DFT results

- Pb6SnS7 [No. 166]: PBEsol (remark: doubtful: it includes the strain energy of another functional's geometry) formation energy -0.63 eV per atom
- Al3GaSb2As2 [No. 42]: PBE formation energy -0.27 eV per atom
- K2WBr2Cl4 [No. 139]: SevenNet-l3i5 (machine-learned potential) formation energy -1.31 eV per atom
- Cd2HgZnS2Se2 [No. 39]: PET-OMAD-S (machine-learned potential) formation energy -0.52 eV per atom